crystal	case	theory	remark	transition-state energy (relative to the separated reactants) [eV]	activation barrier (from the adsorbed state) [eV]	shift of the transition-state energy by the inhibitor (inhibited less uninhibited surface, each at its best site) [eV]
a-SiO$_2$ with a surface OH coverage of 4.1 per nm²	reaction O-H* + MoCl5 → O-MoCl4* + HCl at a full inhibitor layer of trimethoxy(phenyl)silane (bound by SiPh(OMe)3 + H* → SiC8H11O2* + CH4O; 2.1 per nm²), surface cell area 1.45 nm²	r²SCAN+rVV10	not checked against measurements; an unconfirmed saddle; one patch of a glass that a learned potential made; the slab has a lower form	0.10	0.78	0.52